First-principles data

We ran GGA-PBEsol on the band of the umbrella of CH3 bonded to O (2 modes per cell) at the reacting site after the step O-Hf(OMe)3* + H2O → O-Hf(OH)(OMe)2* + MeOH (earlier: Hf(OMe)4 monomer binds at O-H and loses OMe as MeOH) on hydroxylated α-cristobalite SiO2(101) (single silanols, 4.9 OH/nm²) (cell covering 1.6 square nanometres) (remark: not checked against measurements; the product may have lower forms; rough, from few k-points) and found that its in-plane infrared intensity I_x + I_y per cell is 2.6 km/mol. We ran GGA-PBEsol on the band of the symmetric Hf-N stretch of N bonded to two C and Hf (mixed with the rock of CH3 bonded to N; symmetric N-C stretch of CH3 bonded to N; one mode per cell) at the reacting site after the step O-H* + Hf(NMe2)4 → O-Hf(NMe2)3* + HNMe2 on β-Si3N4(0001) with OH and NH coverages of 6.0 and 6.0 nm⁻² (cell covering 1.5 square nanometres) (remark: not checked against measurements; the product may have lower forms; less sure, as it couples to atoms that were held) and found that its infrared intensity per cell for polarization perpendicular to the surface is 3.3 km/mol. When the band of the rock of CH3 bonded to N (the lower in wavenumber of 2 such; 3 modes per cell) at the reacting site after the step O-H* + Hf(NEtMe)4 → O-Hf(NEtMe)3* + HNEtMe on (2×1)-reconstructed Ge(100) surface with each dimer capped by one OH and one H and all OH on the same side of the row (cell covering 1.3 square nanometres) is calculated with rev-vdW-DF2 (remark: not checked against measurements; the product may have lower forms), the infrared intensity per cell for polarization perpendicular to the surface is 0.5 km/mol. When the band of the in-plane vibration of H bonded to three Mo (mixed with the up-and-down vibration of H bonded to three Mo; 2 modes per cell) at the reacting site after the step OH* → O* + H* (earlier: OH is adsorbed alone) on clean Mo(110) (cell covering 1.1 square nanometres) is calculated with rev-vdW-DF2 (remark: not checked against measurements; the product may have lower forms), the infrared intensity per cell for polarization perpendicular to the surface is 0.3 km/mol. When the band of the antisymmetric Ge-H stretch of GeH3 bonded to Ge (mixed with the antisymmetric Ge-H stretch of GeH3 bonded to Si; 2 modes per cell) at the reacting site after the step Ge2H6(g) → GeH3* + GeH3* (at the two atoms of one dimer (bare Si and bare Ge)) on otherwise hydrogen-saturated 2×1 silicon (001) surface (cell covering 2.4 square nanometres) is calculated with r²SCAN+rVV10 (remark: not checked against measurements; the product may have lower forms), the infrared intensity per cell for polarization perpendicular to the surface is 19 km/mol. We ran rev-vdW-DF2 on the band of the rock of CH3 bonded to Ru and Si (the 2nd highest in wavenumber of 3 such; one mode per cell) at the reacting site before the step SiMe3* → SiMe2* + Me* (earlier: SiMe3(NMe2) dissociates at its bond to NMe2) on clean Ru(0001) (cell covering 1.0 square nanometres) (remark: not checked against measurements) and found that its infrared intensity per cell for polarization perpendicular to the surface is 0.0 km/mol. When the band of the bend of OH bonded to two Hf (the 4th highest in wavenumber of 4 such; one mode per cell) at the reacting site after the step O-H* + SiH3(NSi2H6) → O-SiH3* + disilazane on (-111) facet of monoclinic HfO2 hydroxylated to 2.3 terminal and 2.3 bridging OH sites per nm² (cell covering 1.3 square nanometres) is calculated with r²SCAN+rVV10 (remark: not checked against measurements; the product may have lower forms), the infrared intensity per cell for polarization perpendicular to the surface is 30 km/mol. When the band of the antisymmetric N-C stretch of CH3 bonded to N (the lower in wavenumber of 2 such; one mode per cell) at the reacting site after the step SiMe2(NMe2)2 → SiMe2(NMe2)* + NMe2* on pristine α-Al2O3(0001) (cell covering 1.4 square nanometres) is calculated with r²SCAN+rVV10 (remark: not checked against measurements; other bonds also changed, which the equation doesn't show; the product may have lower forms), the infrared intensity per cell for polarization perpendicular to the surface is 0.0 km/mol. When the band of the rock of CH3 bonded to C (the 2nd highest in wavenumber of 4 such; one mode per cell) at the reacting site before the step O-AlMe(OiPr)* + H2O → O-Al(OH)(OiPr)* + CH4 (earlier: AlMe2(OiPr) monomer binds at O-H and loses Me as CH4) on amorphous InGaZnO4 with 6.9 OH per nm² (1.2 nm² cell) is calculated with rev-vdW-DF2 (remark: not checked against measurements; one small patch, and a learned potential made the glass), the infrared intensity per cell for polarization perpendicular to the surface is 16 km/mol. We ran GGA-PBEsol on the band of the rock of CH3 bonded to N (the 3rd highest in wavenumber of 3 such; one mode per cell) at the reacting site after the step SiMe3(NMe2) → SiMe3* + NMe2* on clean W(110) (cell covering 1.1 square nanometres) (remark: not checked against measurements; the product may have lower forms) and found that its infrared intensity per cell for polarization perpendicular to the surface is 0.0 km/mol.